a mean-field microkinetic model on RPBE//rev-vdW-DF2 (worse than guessing on published processes) run on Mo deposition on the (110) face of Mo via thermal ALD half-cycles of Mo(acac)3 and Al(CH3)3, doses: 10 Pa for 2 s then 100 Pa for 10 s, with 5 s purges, acac: acetylacetonate (remark: this model missed its lab check; the precursor already loosens a ligand as it lands; the model has no sink for the precursor's carbon, so any that stays limits growth; no growth of Mo, with solid C favoured; that may be false, as this functional puts deposition too far uphill; not yet steady) finished: net areal density of Mo atoms added per cycle at 400 °C = 0.00 atoms/nm²